{"compound": "Gd8Ga7BO24", "space_group": "P-1", "method": "HSE", "calculated Eg (with SOC) [eV]": 5.16}
{"compound": "tetragonal MnGa2", "space_group": "P4/mmm, no. 123", "system": "(100) surface", "method": "r²SCAN", "work function Φ [eV]": 4.19}
{"compound": "triclinic TcZn15Sn16Sb16P16", "space_group": "P1, no. 1", "method": "r2SCAN+rVV10", "site magnetic moment (max.) [μB]": 0.33, "magnetization [T]": 0.00, "energy change from FM to the most stable non-FM ordering [meV per magnetic atom]": -3}
{"compound": "tetragonal pentavanadium trisilicide", "measured": "formation enthalpy = -395 kJ/mol", "method": "r²SCAN", "formation energy [eV/atom]": -0.59}
{"compound": "rhombohedral Sr2PtGa", "space_group": "R3m, no. 160", "method": "optB86b-vdW", "crystal density [g/cm^3]": 5.57, "E_hull (compound itself excluded from the hull) [meV per atom]": 40, "DOS at EF [per eV per atom]": 0.88}
{"compound": "hexagonal vanadium diboride", "measured": "work function = 3.88 eV (probably effective work function, type uncertain, thermionic emission)", "method": "r2SCAN, for its lowest face", "E_surf [J/m^2]": 2.15, "work function [eV]": 4.68}
{"compound": "InAlO2", "space_group": "R-3m", "system": "neutral O vacancy, O-rich", "method": "r²SCAN", "E_f [eV]": 5.19}
{"compound": "monoclinic In5Te", "space_group": "Cm, no. 8", "method": "r²SCAN", "average volume per atom [Å^3/atom]": 29.2}